We ran mBEEF on KLaTa2O6 (Fm-3m) and found that its density of states within about 0.4 eV of the Fermi level is 0.290 states/eV per atom.

We ran r2SCAN meta-GGA on Pd3PtSi8 (C2/m) (remark: doubtful: the k-mesh, or the interpolation on it, may be too coarse) and found that its density of states within about 0.4 eV of the Fermi level is 0.312 states/eV per atom.

We ran r2SCAN meta-GGA on Zr on the Gd site in Ga4NiGd (P2_1/m) (substitution level 1/4) and found that its density of states within about 0.4 eV of the Fermi level is 0.300 states/eV per atom, its spin polarisation near the Fermi level is -1.51 %, its net spin moment of the cell is 21.28 μB and its largest spin moment on one atom is 7.093 μB.

When CrMo2WN4 (P-6m2) is calculated with DFT (PBEsol), the density of states within about 0.4 eV of the Fermi level is 0.531 states/eV per atom.

We ran AM05 on Zn6CoIr (Pmm2) and found that its density of states within about 0.4 eV of the Fermi level is 0.437 states/eV per atom.

We ran vdW-DF2 on Ta7YSe4 (Imm2) (two widely spaced dopants) and found that its density of states within about 0.4 eV of the Fermi level is 0.502 states/eV per atom.

When a neutral Mo monovacancy (site 2 of 3) in ordered W0.125Mo0.875 (R-3m) (supercell of 32 atoms) is calculated with r2SCAN+SOC (remark: doubtful), the density of states within about 0.4 eV of the Fermi level is 0.557 states/eV per atom.

We ran HSEsol on RhOsBaP2 (I-4m2) and found that its density of states within about 0.4 eV of the Fermi level is 0.296 states/eV per atom.

We ran HISS on Ga on the Ge site in Ti5Ge3 (P-31m) (substitution level 1/18) and found that its density of states within about 0.4 eV of the Fermi level is 0.390 states/eV per atom.

When SnPt4Se10 (P-3m1) is calculated with r2SCAN meta-GGA, the density of states within about 0.4 eV of the Fermi level is 0.154 states/eV per atom.

When Al on the Ta site in 2Ha-TaSe2 (substitution level 1/8) is calculated with DFT-LDA (remark: doubtful: the cells may differ in a second way, such as a distortion that only some of them made, so their differences needn't come from the stated change), the density of states within about 0.4 eV of the Fermi level is 0.601 states/eV per atom.

When Co on the In site in BiIn (P4/nmm) (substitution level 1/16) is calculated with HSE06 hybrid DFT, the density of states within about 0.4 eV of the Fermi level is 0.373 states/eV per atom.

We ran DFT (PBEsol) on Cl on the O site (site 3 of 3) in Nb3CaO6 (Immm) (substitution level 1/24) and found that its density of states within about 0.4 eV of the Fermi level is 0.371 states/eV per atom.

We ran HSE06 hybrid DFT on Mn on the In site in α′-InAg3 (Pm-3m) (substitution level 1/8) and found that its density of states within about 0.4 eV of the Fermi level is 0.265 states/eV per atom, its spin polarisation near the Fermi level is -0.87 %, its net spin moment of the cell is 4.769 μB and its largest spin moment on one atom is 4.715 μB.

When a neutral Ni monovacancy (12-fold site) in Ni6HfSi4 (P-6m2) (supercell of 33 atoms) is calculated with HSE06 hybrid DFT (remark: doubtful: the average over energy may be far from the value at the Fermi level itself, and can even change the other way), the density of states within about 0.4 eV of the Fermi level is 0.335 states/eV per atom.

We ran HSEsol on TaV3Co2 (Fmm2) and found that its density of states within about 0.4 eV of the Fermi level is 0.655 states/eV per atom and its energy of mixing from Ta2Co and V2Co in the I4/mcm structure is 30.54 meV/atom.